Task: estimate the PET-OMAD-S (machine-learned potential) result for monoclinic Sb₄AsPS₄ (Cm, #8).
Answer: shear modulus (Hill average) 22.47 GPa, Young's modulus (Hill average) 55.28 GPa, highest zone-centre vibration of the computed cell 334.1 cm⁻¹ and energy of mixing from Sb2AsS2 and Sb2PS2 in the C2/m structure 3.678 meV/atom

Q: What does DFT (PBE) give for rhombohedral Na₂BiSbO₆ (R3, #146)?
A: The shear modulus (Hill average) is 29.89 GPa, the Young's modulus (Hill average) is 77.59 GPa, the highest zone-centre vibration of the computed cell is 598.7 cm⁻¹, the energy of mixing from NaSbO3 and NaBiO3 in the R-3 structure is 2.562 meV/atom, the Poisson's ratio (Hill average) is 0.298 and the longitudinal speed of sound in a polycrystal is 4.360 km/s.

Q: What does PET-MAD-S 1.6 (machine-learned potential) give for monoclinic Ge₅Si₉ (C2, #5)?
A: The shear modulus (Hill average) is 49.99 GPa, the Young's modulus (Hill average) is 124.4 GPa, the Poisson's ratio (Hill average) is 0.244 and the Vickers hardness (empirical estimate) is 7.549 GPa.

Q: What does PET-MAD-S 1.6 (machine-learned potential) give for orthorhombic HfTi₂N₃ (Immm, #71)?
A: The shear modulus (Hill average) is 141.1 GPa, the Young's modulus (Hill average) is 353.3 GPa, the Poisson's ratio (Hill average) is 0.252, the longitudinal speed of sound in a polycrystal is 7.080 km/s, the transverse speed of sound in a polycrystal is 4.079 km/s and the elastic Debye temperature is 619.4 K.

Q: What does MACE-MPA-0 (machine-learned potential) give for monoclinic RuCoGeSi (P2₁, #4)?
A: The shear modulus (Hill average) is 102.7 GPa and the Young's modulus (Hill average) is 260.7 GPa.

Task: estimate the DFT (PBEsol) result for monoclinic ordered Al₀.₂₅In₀.₅Ga₀.₂₅P (Pm, #6).
Answer: shear modulus (Hill average) 38.65 GPa, Young's modulus (Hill average) 99.06 GPa, energy of mixing from In3GaP4 and Al3GaP4 in the Pm structure -2.238 meV/atom, Poisson's ratio (Hill average) 0.282, Vickers hardness (empirical estimate) 5.836 GPa and longitudinal speed of sound in a polycrystal 5.554 km/s

Q: What does PET-OMat-S+D3(BJ) (machine-learned potential) give for monoclinic VSn₄S₁₀ (C2/m, #12)?
A: The shear modulus (Hill average) is 21.84 GPa and the Young's modulus (Hill average) is 54.53 GPa.

Task: estimate the MACE-MPA-0 (machine-learned potential) result for monoclinic Ni₃Ga₂Sb₂ (C2/m, #12).
Answer: shear modulus (Hill average) 28.79 GPa and Young's modulus (Hill average) 76.28 GPa

Task: estimate the SevenNet-l3i5 (machine-learned potential) result for orthorhombic ordered Mg₀.₅Zn₀.₅O (Pmc2₁, #26).
Answer: shear modulus (Hill average) 41.74 GPa and Young's modulus (Hill average) 112.2 GPa

Q: What does DFT (PBEsol) give for monoclinic ordered Sb₂Se₀.₅Te₂.₅ (C2/m, #12)?
A: The shear modulus (Hill average) is 23.50 GPa, the Young's modulus (Hill average) is 58.28 GPa, the Poisson's ratio (Hill average) is 0.240, the longitudinal speed of sound in a polycrystal is 3.243 km/s, the transverse speed of sound in a polycrystal is 1.897 km/s and the elastic Debye temperature is 200.2 K.

Q: What does PET-OMAD-S (machine-learned potential) give for monoclinic ordered In₀.₇₅Ga₀.₂₅P₀.₅As₀.₅ (Pm, #6)?
A: The shear modulus (Hill average) is 29.15 GPa, the Young's modulus (Hill average) is 75.37 GPa, the energy of mixing from In2PAs and Ga2PAs in the Pmn21 structure is 17.91 meV/atom, the Poisson's ratio (Hill average) is 0.293, the Vickers hardness (empirical estimate) is 4.401 GPa and the longitudinal speed of sound in a polycrystal is 4.405 km/s.

Task: estimate the DFT-LDA result for CuAu-ordered InGaP2 (P-4m2).
Answer: shear modulus (Hill average) 42.70 GPa, Young's modulus (Hill average) 108.6 GPa, energy of mixing from InP and GaP in the F-43m structure 25.29 meV/atom, Poisson's ratio (Hill average) 0.272, longitudinal speed of sound in a polycrystal 5.438 km/s and transverse speed of sound in a polycrystal 3.044 km/s

Task: estimate the r2SCAN meta-GGA result for CsScMoWO8 (P3m1).
Answer: shear modulus (Hill average) 19.42 GPa, Young's modulus (Hill average) 47.84 GPa, highest zone-centre vibration of the computed cell 1013 cm⁻¹, energy of mixing from CsScMo2O8 and CsScW2O8 in the P-3m1 structure 0.039 meV/atom, Poisson's ratio (Hill average) 0.232 and longitudinal speed of sound in a polycrystal 3.699 km/s

Q: What does PET-OMAD-S (machine-learned potential) give for hexagonal Ru₇Rh₃ (P6̄m2, #187)?
A: The shear modulus (Hill average) is 172.1 GPa, the Young's modulus (Hill average) is 437.2 GPa, the elastic constant C11 is 560.9 GPa, the elastic constant C12 is 175.6 GPa, the elastic constant C13 is 199.4 GPa and the elastic constant C33 is 581.5 GPa.

Q: What does EAM (force field) give for monoclinic CoAl₇ (C2/m, #12)?
A: The shear modulus (Hill average) is 26.98 GPa and the Young's modulus (Hill average) is 73.06 GPa.

Task: estimate the rigid-ion Morse (force field) result for MgZnSnO4 (Imma).
Answer: shear modulus (Hill average) 49.46 GPa, Young's modulus (Hill average) 133.9 GPa, highest zone-centre vibration of the computed cell 837.0 cm⁻¹, energy of mixing from Zn2SnO4 and Mg2SnO4 in the Fd-3m structure 0.900 meV/atom, Poisson's ratio (Hill average) 0.354 and longitudinal speed of sound in a polycrystal 6.219 km/s

Q: What does PET-MAD-S 1.6 (machine-learned potential) give for cubic La₄Ag₈MgIn₃ (Pm3̄m, #221)?
A: The shear modulus (Hill average) is 7.85 GPa, the Young's modulus (Hill average) is 22.60 GPa, the highest zone-centre vibration of the computed cell is 168.2 cm⁻¹, the Poisson's ratio (Hill average) is 0.440, the longitudinal speed of sound in a polycrystal is 3.043 km/s and the transverse speed of sound in a polycrystal is 0.995 km/s.

Task: estimate the PBE+D3(BJ) result for tetragonal ordered Cd₀.₅Hg₀.₅Te (P4̄m2, #115).
Answer: shear modulus (Hill average) 12.40 GPa, Young's modulus (Hill average) 34.36 GPa, energy of mixing from HgTe and CdTe in the F-43m structure -0.885 meV/atom, transverse speed of sound in a polycrystal 1.340 km/s and elastic Debye temperature 138.9 K

Task: estimate the RPBE+D3 result for tetragonal ordered AlSb₀.₅As₀.₅ (P4̄m2, #115).
Answer: shear modulus (Hill average) 34.31 GPa, Young's modulus (Hill average) 86.58 GPa, energy of mixing from AlAs and AlSb in the F-43m structure 32.87 meV/atom, Poisson's ratio (Hill average) 0.262, longitudinal speed of sound in a polycrystal 5.185 km/s and transverse speed of sound in a polycrystal 2.946 km/s

Task: estimate the PET-OMAD-S (machine-learned potential) result for tetragonal ordered Zr₀.₂Ti₀.₈N (I4/m, #87).
Answer: shear modulus (Hill average) 145.8 GPa, Young's modulus (Hill average) 366.2 GPa, elastic constant C11 508.5 GPa, elastic constant C12 136.5 GPa, elastic constant C13 103.7 GPa and elastic constant C33 548.8 GPa

Q: What does r2SCAN meta-GGA give for tetragonal K₅Sr₂P₃ (I4/mmm, #139)?
A: The shear modulus (Hill average) is 13.41 GPa, the Young's modulus (Hill average) is 33.46 GPa, the elastic constant C11 is 41.31 GPa, the elastic constant C12 is 17.55 GPa, the elastic constant C13 is 11.86 GPa and the elastic constant C33 is 35.54 GPa.

Task: estimate the SevenNet-l3i5 (machine-learned potential) result for orthorhombic Ti₂NF₂Br (Pmmm, #47).
Answer: shear modulus (Hill average) 33.17 GPa, Young's modulus (Hill average) 89.44 GPa and Poisson's ratio (Hill average) 0.348

Q: What does PET-OMAD-S (machine-learned potential) give for Al4PSbAs2 (Pm)?
A: The shear modulus (Hill average) is 34.54 GPa, the Young's modulus (Hill average) is 88.13 GPa, the highest zone-centre vibration of the computed cell is 396.1 cm⁻¹, the energy of mixing from Al4PAs3 and Al4PSb3 in the Pmm2 structure is 13.17 meV/atom, the Poisson's ratio (Hill average) is 0.276 and the Vickers hardness (empirical estimate) is 5.216 GPa.

Task: estimate the DFT (PBE) result for tetragonal ordered CaTe₀.₅Se₀.₅ (P4/mmm, #123).
Answer: shear modulus (Hill average) 27.16 GPa, Young's modulus (Hill average) 66.92 GPa, Poisson's ratio (Hill average) 0.232, longitudinal speed of sound in a polycrystal 4.405 km/s, transverse speed of sound in a polycrystal 2.603 km/s and elastic Debye temperature 277.3 K